r2SCAN run on CsGeICl2 [Cm] finished: E_form = -1.3 eV atom⁻¹
r2SCAN run on CuSi2N3 [Cmc21] finished: volume = 10 Å³ per atom
r2SCAN+U+rVV10 run on Ti2MnCl6 [P-3m1] finished: volume = 23 Å³ per atom
PBE run on KSbP2S6 [P2_1] finished: crystal density = 2.56 g/cm^3, signed distance to the hull of all other phases (positive above) = -17 meV per atom, cohesive energy E_c = 3.38 eV atom⁻¹
HSE06 run on LuCl3 [C2/m] finished: computed lowest direct bandgap = 6.52 eV
r2SCAN+U+rVV10 run on MoVF6 [P4/mmm] finished: E_form = -2.9 eV atom⁻¹
r2SCAN linear response, Monte Carlo run on NiMnS2 [P-3m1], transition: Curie finished: T_C (linear response) = 594 K
r2SCAN run on AuPdMn4 [P4/mmm] finished: crystal density = 9.51 g/cm^3, cohesive energy E_c = 3.74 eV atom⁻¹, Fermi-level density of states = 0.584 per eV per atom